When SrSnZr2O6 (space group R3) (at 4 GPa) is calculated with LAK, the electron band mass is 0.85 m_0.

When CoFeBi2O8 (space group Cmmm) (+0.75% biaxial strain in the (100) plane) is calculated with hybrid DFT (HSE06), the total magnetic moment per atom is 0.40 μB per atom.

When K₂GeBr₄ (space group #139) is calculated with MS0, the formation energy from the elements is -1.36 eV/atom.

We ran BEEF-vdW on RhCu₂Al₃ (space group #164) and found that its formation energy from the elements is -0.51 eV/atom.

When CoRuNi₂Cu₈ (space group #139) is calculated with DFT (r2SCAN), the theoretical density is 9.483 g/cm3, the mean nearest-neighbour distance is 2.496 angstrom, the unit-cell parameter a is 3.555 angstrom, the c is 21.77 angstrom and the mean bond length between the Co site and its 12 nearest neighbours is 2.579 angstrom.

We ran MGGAC on C₁₀H₈N₂S₂ (space group #14) and found that its hole effective mass (harmonic mean over directions) is 1.412 m_0.

When ordered Mg₀.₅Zn₀.₅ZrPt₂ (space group #166) (R3̄m-ordered, unlike-pair fraction 50%) is calculated with hybrid DFT (HSE06) (remark: doubtful: it includes the strain energy of another functional's geometry), the formation energy from the elements is -1.00 eV/atom.

When Pd4AuCuSn4 (space group Pm) is calculated with r2SCAN+rVV10, the formation energy from the elements is -0.35 eV/atom.

We ran MACE-MPA-0 (machine-learned potential) on NbFeIr₂ (space group #123) and found that its lowest Γ-point phonon frequency excluding acoustic modes (imaginary reported as negative) is 106.0 cm-1.

We ran PET-OMat-S (machine-learned potential) on BaCuZn₂ (space group #63) (+2% biaxial strain parallel to (100)) and found that its elastic strain energy is 3.246 meV/atom and its mean in-plane stress (negative in compression) is 1.157 GPa.

We ran hybrid DFT (HSE06) on Li2MgCdN2 (space group R3m) (on the lattice of Li2MgZnN2) and found that its calculated E_gap is 2.06 eV.

When VSn2PtS8 (space group P-3m1) (on the lattice of VSn2PtSe8) is calculated with rev-vdW-DF2, the total magnetic moment per atom is 0.08 μB per atom.

When BaCa₂InO₄F (space group #140) is calculated with DD-r2SCANH, the calculated E_gap is 6.03 eV.

When FeIn₄ (space group #229) (ferromagnetic alignment) is calculated with DFT-PBEsol, the unit-cell parameter a is 6.085 angstrom, the theoretical density is 7.593 g/cm3 and the mean nearest-neighbour distance is 2.635 angstrom.

We ran DFT-PBEsol on Heusler ZrPd₂In and found that its formation energy from the elements is -0.73 eV/atom.

When Cs₂NaYbF₆ (space group #225) is calculated with DFT-PBEsol, the static k value is 8.3.

When Mg₂In₄AlZnSn₄ (space group #23) (-1.5% biaxial strain parallel to (010)) is calculated with DFT-PBEsol (remark: doubtful), the elastic strain energy is 3.173 meV/atom.

We ran M08-SO on CsFeO₆I (space group #149) (at p = 5 GPa) and found that its maximum site-projected spin moment is 2.275 μ_B and its median optical transition energy E_med is 14.00 eV.

We ran DFT (r2SCAN) on Ca₂CdPSb (space group #36) (uniaxial strain ε = +1% along [100]) and found that its unit-cell parameter a is 4.413 angstrom, its b-axis length is 16.26 angstrom, its c is 7.576 angstrom, its theoretical density is 4.219 g/cm3, its mean nearest-neighbour distance is 2.796 angstrom and its shortest bond length from Ca to its first coordination sphere is 2.854 angstrom.

When ordered Mo₀.₅W₀.₅Ge₂ (space group #65) (at p = 12 GPa) is calculated with DFT (r2SCAN), the mean atomic volume is 14.2 A^3/atom.

We ran DFT (r2SCAN) on CdGaSbS (space group R3m) and found that its unit-cell parameter a is 4.261 angstrom, its c is 20.75 angstrom, its theoretical density is 5.129 g/cm3, its mean nearest-neighbour distance is 2.477 angstrom, its shortest bond length from Sb to its first coordination sphere is 2.617 angstrom and its largest Sb–ligand distance in the first coordination shell is 2.789 angstrom.

When ordered InAs₀.₈₇₅Sb₀.₁₂₅ (space group #121) is calculated with MACE-MPA-0 (machine-learned potential), the lowest Γ-point phonon frequency excluding acoustic modes (imaginary reported as negative) is 45.44 cm-1.

We ran HSE06+D3 on AlInSi2S6 (space group P312) and found that its bulk elastic modulus is 32 GPa.

When PbBiSe₂F (space group #129) is calculated with MS2 (remark: doubtful: it includes the strain energy of another functional's geometry), the formation energy from the elements is -0.97 eV/atom.

We ran OFR2 on Y3Sb2Te (space group P-3m1) and found that its density of electronic states g(E) within roughly 0.2 eV on either side of the Fermi level is 0.302 states/eV per atom.

We ran DFT-PBEsol on Fe₄AlSi₃ (space group #123) and found that its density of electronic states g(E) within roughly 0.2 eV on either side of the Fermi level is 0.446 states/eV per atom.

We ran DFT (r2SCAN) on Ge₂Sn₄Se₅Te (space group #156) and found that its calculated smallest direct gap is 0.386 eV.

When ordered Zr₀.₅Ti₁.₅CoPb (space group #6) is calculated with DFT-PBEsol, the mean atomic volume is 17.9 A^3/atom.

When a 2D form of ScGeBiTe₄ (strained +1.5% along both in-plane axes) is calculated with HSEsol (remark: doubtful), the ionization potential is 6.29 eV.

When NbW2Mo8 (space group C2/m) is calculated with HSE03, the calculated E_gap is 0.00 eV.

We ran DFT-PBEsol on CoW (space group Pm-3m) (on the lattice of CoFe) and found that its total magnetic moment per atom is 0.00 μB per atom.

We ran DFT-PBEsol on LuV₄Cu₃O₁₂ (space group #204) and found that its density of electronic states g(E) within roughly 0.4 eV on either side of the Fermi level is 0.386 states/eV per atom, its near-EF spin polarization is 15.89 % and its maximum site-projected spin moment is 0.196 μ_B.